1. Ba3Np2O7 [I4/mmm]: r2SCAN+U largest spin magnetic moment in an atom-centered sphere 2.59 μB
2. CsCuGaF6 [Imma]: r2SCAN+U largest spin magnetic moment in an atom-centered sphere 0.82 μB, avg. spin splitting (VBM − 1 eV to VBM) 0.027 eV, average spin splitting in the lowest 1 eV of unoccupied states 0.012 eV, altermagnetic stabilisation energy, min E_other − min EAM 0.0 meV per magnetic atom